We ran PBEsol+D3(BJ) on Hg3S2Te [C2] (P1 order with 13% unlike pairs) (remark: doubtful: it includes the strain energy of another functional's geometry) and found that its energy difference ΔE with respect to the C2 arrangement having 27% dissimilar-atom pairs is 0.006 meV atom⁻¹.